Simulation summary

crystal; space group; method; result
monoclinic Fe8Co2Ge; No. 12; r2SCAN, with independent particles; "extinction coefficient κ of the film at a wavelength of 193 nm 1.69; film RI at 193 nm 1.43; film thickness required to reach an optical density of 3 at 193 nm 65 nm"
hexagonal Y5Sn3; No. 193; r2SCAN, with independent particles; "extinction coefficient κ of the film at a wavelength of 193 nm 2.31; film RI at 193 nm 1.29"
orthorhombic Mg3WN4; No. 31; r2SCAN with the gap of HSE06, with independent particles; "extinction coefficient κ of the film at a wavelength of 193 nm 1.10; film RI at 193 nm 2.59"
orthorhombic La2Pd2Al; No. 71; r2SCAN, with independent particles; "extinction coefficient κ of the film at a wavelength of 193 nm 1.93; film RI at 193 nm 1.10; film thickness required to reach an optical density of 3 at 193 nm 58 nm"
rhombohedral AlVO3; No. 148; r2SCAN+U with the gap of HSE06, with independent particles; "extinction coefficient κ of the film at a wavelength of 193 nm 0.34; film RI at 193 nm 2.23"
tetragonal Y2InGe2; No. 127; r2SCAN, with independent particles; "extinction coefficient κ of the film at a wavelength of 193 nm 2.17; film RI at 193 nm 1.21"
tetragonal Ca2ZnGa7; No. 115; r2SCAN, with independent particles; "extinction coefficient κ of the film at a wavelength of 193 nm 2.21; film RI at 193 nm 0.68"
tetragonal ordered HgSe0.5S0.5; No. 115; r2SCAN, with independent particles; "extinction coefficient κ of the film at a wavelength of 193 nm 1.23; film RI at 193 nm 1.89"
tetragonal PbGe3; No. 115; r2SCAN, with independent particles; "extinction coefficient κ of the film at a wavelength of 193 nm 2.28; film RI at 193 nm 0.77; film thickness required to reach an optical density of 3 at 193 nm 50 nm"
tetragonal GdPdSi3; No. 107; r2SCAN+rVV10, with independent particles; "extinction coefficient κ of the film at a wavelength of 193 nm 2.15; film RI at 193 nm 1.49"
rhombohedral CuHf4N3; No. 166; r2SCAN+rVV10, with independent particles; "extinction coefficient κ of the film at a wavelength of 193 nm 1.62; film RI at 193 nm 2.17"
Sc3MgAg4; Im-3m; r2SCAN, with independent particles; "extinction coefficient κ of the film at a wavelength of 193 nm 2.19; film RI at 193 nm 1.46; film thickness required to reach an optical density of 3 at 193 nm 50 nm"
orthorhombic YAuAl; No. 62; r2SCAN, with independent particles; "extinction coefficient κ of the film at a wavelength of 193 nm 2.21; film RI at 193 nm 1.58; film thickness required to reach an optical density of 3 at 193 nm 49 nm"
rhombohedral CaNbN2; No. 166; r2SCAN, with independent particles; "extinction coefficient κ of the film at a wavelength of 193 nm 1.53; film RI at 193 nm 2.85; film thickness required to reach an optical density of 3 at 193 nm 66 nm"
Ba6SnO2; C2/m; r2SCAN+rVV10, with independent particles; "extinction coefficient κ of the film at a wavelength of 193 nm 0.79; film RI at 193 nm 1.03"
orthorhombic Mg5NbRh6; No. 65; r2SCAN, with independent particles; "extinction coefficient κ of the film at a wavelength of 193 nm 1.80; film RI at 193 nm 1.08"
trigonal K4Hf5O12; No. 164; r2SCAN with the gap of HSE06, with independent particles; "extinction coefficient κ of the film at a wavelength of 193 nm 0.35; film RI at 193 nm 2.49"
tetragonal Ga4Se; No. 87; r2SCAN+rVV10, with independent particles; "extinction coefficient κ of the film at a wavelength of 193 nm 2.28; film RI at 193 nm 0.47"
Y2Zr2N3; C2/m; r2SCAN, with independent particles; "extinction coefficient κ of the film at a wavelength of 193 nm 1.36; film RI at 193 nm 2.04; film thickness required to reach an optical density of 3 at 193 nm 77 nm"
trigonal ScRu3Al2; No. 164; r2SCAN, with independent particles; "extinction coefficient κ of the film at a wavelength of 193 nm 2.22; film RI at 193 nm 1.40"
LaHg2; P6/mmm; r2SCAN+D4, with independent particles; "extinction coefficient κ of the film at a wavelength of 193 nm 1.43; film RI at 193 nm 0.76"
tetragonal Pr5Sn3; No. 140; r2SCAN, with independent particles; "extinction coefficient κ of the film at a wavelength of 193 nm 2.13; film RI at 193 nm 0.97; film thickness required to reach an optical density of 3 at 193 nm 53 nm"
orthorhombic BaAu3Cd2; No. 62; r2SCAN, with independent particles; "extinction coefficient κ of the film at a wavelength of 193 nm 1.27; film RI at 193 nm 0.99"
hexagonal Lu3NiRhIn4; No. 174; r2SCAN+rVV10, with independent particles; "extinction coefficient κ of the film at a wavelength of 193 nm 2.01; film RI at 193 nm 1.23"